- reaction MoO(OH)Cl$_2$* + H* → MoOCl$_2$* + H$_2$O* on Mo/Si-terminated tetragonal MoSi$_2$(110): RPBE//rev-vdW-DF2 (remark: the saddle is only one stage's, and another may be higher; DFT didn't follow the whole path) barrier height from the separately adsorbed reactants 1.32 eV
- reaction CH$_3$C(O)CHC(CH$_2$)O* + O* → CH$_2$C(O)CHC(CH$_2$)O* + OH* on the Rh(100) surface: RPBE//rev-vdW-DF2 (remark: a lower path, on which other bonds change too, may exist) barrier height from the separately adsorbed reactants 0.70 eV
- reaction NiCp(NO)* + H* → Ni(NO)* + CpH* on Ni/Si-terminated NiSi(010) (axes b < a < c): r2SCAN+rVV10//rev-vdW-DF2 (remark: the same calculation in rev-vdW-DF2 missed its lab check; the path may rise further; only an estimate, as no saddle converged) barrier height from the separately adsorbed reactants 1.56 eV
- reaction Ir(CH$_2$CHCH$_2$)$_3$* + O* → Ir(CH$_2$CHCH$_2$)$_2$* + CH$_2$CH(CH$_2$)O* on Ir(211) precovered with 7.7 O per nm², slab area 1.82 × 10⁻¹⁴ cm² per cell: r2SCAN+rVV10//rev-vdW-DF2 (remark: the same calculation in rev-vdW-DF2 missed its lab check on clean surfaces' barriers; the barrier may be too low, as DFT didn't follow the whole path; DFT didn't follow the whole path) barrier height from the separately adsorbed reactants 2.52 eV
- the reaction Ru(CH2CHCH2)2(cod)* + H* → Ru(CH2CHCH2)(cod)* + CH3CHCH2* on Ru(0001) precovered with 10.1 H per nm², 1.59 nm² cell, cod: 1,5-cyclooctadiene: RPBE//rev-vdW-DF2 (remark: the search may have missed a lower arrangement of the layer; only an estimate, as no saddle converged) barrier height from the separately adsorbed reactants 1.26 eV
- reaction CH$_3$CH$_2$OH* + Cl* → CH$_3$CH$_2$O* + HCl* on Mo(110) precovered with 8.0 Cl per nm², slab area 1.12 × 10⁻¹⁴ cm² per cell: r2SCAN+rVV10//rev-vdW-DF2 (remark: the same calculation in rev-vdW-DF2 missed its lab check on clean surfaces' barriers; the layer rearranges into a higher form than its reference, and a lower one may exist; the barrier may be too high, as the path starts above the reactants' lowest state) barrier height from the separately adsorbed reactants 1.41 eV
- Al(CH3)2Cl* + RuCl4* -> Al(CH3)2Cl2* + RuCl3* on Al/Ru-terminated RuAl (110): rev-vdW-DF2 (remark: this method missed its lab check; close to its periodic image, so may depend on the cell's size; only an estimate, as no saddle converged; further bonds break past the saddle) barrier height from the separately adsorbed reactants 1.47 eV
- formation of C$_2$H$_6$* and Zn* from Zn(C$_2$H$_5$)* and H* on Pt(111): r2SCAN+rVV10//rev-vdW-DF2 (remark: the same calculation in rev-vdW-DF2 missed its lab check) barrier height from the separately adsorbed reactants 0.90 eV
- the reaction Hf(CH3O)(MeCp)2(NH2)* + H* → Hf(MeCp)2(NH2)* + CH3OH* on Hf/N-terminated HfN(100): r2SCAN+rVV10//rev-vdW-DF2 (remark: the same calculation in rev-vdW-DF2 missed its lab check; the barrier may be too low, as DFT didn't follow the whole path; the barrier may be far too high, as the path may not begin at the reactant's lowest pose) barrier height from the separately adsorbed reactants 3.51 eV